DFT results

At the r²SCAN level, the (001) surface of Ho4Ni3Zn (Pmm2) (remark: on the first side of (001), N next to Ho, H to Ho and Ni) shows a r²SCAN barrier height ΔE‡ for dissociating adsorbed NH₃ of 0.58 eV, a r2SCAN dissociative adsorption energy of NH₃ (adjacent fragments) of -2.12 eV and a TS energy for NH₃ bond scission calculated with the r2SCAN meta-GGA of -0.247 eV.